Calculations on TaFrCl6 [R-3, rhombohedral] with HSEsol yield a computed smallest direct band-gap energy Eg,dir of 4.12 eV, a computed Eg^SOC of 3.98 eV, a crystallographic density Dx of 4.19 g/cm³ and a formation energy ΔEcp relative to the most competing phases of 8 meV per atom. Calculations on AuTeCl7 [P-1] with hybrid DFT (HSE06) yield a computed smallest direct band-gap energy Eg,dir of 2.83 eV. Calculations on CuCsSe3 [C2/c, monoclinic] with hybrid DFT (HSE06) yield a computed smallest direct band-gap energy Eg,dir of 1.33 eV. With hybrid DFT (HSE06), we obtain for Cs3As (caesium arsenide) [Fm-3m, cubic] a computed smallest direct band-gap energy Eg,dir of 1.77 eV.